Within r2SCAN+rVV10, Ca2Ba3Sb3 (space group P63/mcm) is found to have a volume of 37.2 Å³ per atom.
Rb5Re2N6 (space group C2/c) was studied in r2SCAN, where its volume equals 23.5 Å³ per atom.